Simulation summary

La2FeScO6 [R-3] by r2SCAN+U -> formation enthalpy -3.35 eV/atom
Rb4CrTe3 [Cmcm, #63] by r2SCAN meta-GGA -> ρ_calc 3.09 g/cm^3, formation energy with respect to competing phases 105 meV/atom, cohesive energy of the solid 2.58 eV/atom
BaCr2F7 [Imma, #74] by DFT (PBE) -> formation enthalpy -2.90 eV/atom
Ba2BiSbO6 [R-3] by DFT (PBE) -> formation enthalpy -2.01 eV/atom
MnF3 [C222_1, #20] by r2SCAN+U -> magnetic moment per atom 1.00 μ_B/atom
NiTcF6 [P-31c, #163] by r2SCAN+U -> ρ_calc 4.69 g/cm^3, formation energy with respect to competing phases 8 meV/atom
cubic YbF2 by HSE06 hybrid DFT -> calculated Eg 1.97 eV
Al3BN4 [Pm, #6] by HSE06 hybrid DFT -> calculated direct band gap 5.66 eV
Pb2ZnWO6 [R3, #146] by HSE06 hybrid DFT -> calculated Eg 3.57 eV
RuIn3 [P4_2/mnm, #136] by r2SCAN meta-GGA -> shear modulus G 54 GPa, elastic modulus 135 GPa
RuOF3 [C2, #5] by r2SCAN meta-GGA -> calculated direct band gap 1.25 eV
Cs2HgI4 [Pnma, #62] by r2SCAN+rVV10 -> formation enthalpy -1.19 eV/atom
Sr2GaSbO6 [P2_1/c, #14] by DFT (PBE) -> average volume per atom 12.7 A^3/atom
Cs3LiPb4 [Cmcm] by HSE06 hybrid DFT -> calculated direct band gap 0.89 eV
Tl2BaCl4 [I-42d, #122] by r2SCAN+rVV10 -> B0 31 GPa
Rb2Fe(SO4)F2 [P21] by r2SCAN+U -> ρ_calc 3.42 g/cm^3, formation energy with respect to competing phases 40 meV/atom
Ba4CaCdBi4 [I222] by r2SCAN+rVV10 -> average volume per atom 40.8 A^3/atom
SmMnC2 [Amm2] by r2SCAN meta-GGA -> average volume per atom 13.4 A^3/atom
KPb2FeO6 [Pm, #6] by r2SCAN+U -> formation enthalpy -1.29 eV/atom
Li4BeAs2 [R3m, #160] by r2SCAN meta-GGA -> ρ_calc 3.08 g/cm^3, formation energy with respect to competing phases 84 meV/atom, cohesive energy of the solid 2.90 eV/atom
Ti6Co16Si7 [R-3m, #166] by r2SCAN meta-GGA (remark: the magnetic order is undecided) -> site magnetic moment (max.) 2.01 μB, saturation magnetization 0.65 T, modulus of the electron spin polarization P(EF) 42 %
ZnFe4N5 [I-4] by r2SCAN meta-GGA -> average volume per atom 10.9 A^3/atom
EuB2O3F2 [Pnma, #62] by r2SCAN meta-GGA -> ρ_calc 5.52 g/cm^3, formation energy with respect to competing phases 53 meV/atom, cohesive energy of the solid 6.19 eV/atom
SrZrF6 [Cmme] by r2SCAN meta-GGA -> average volume per atom 13.8 A^3/atom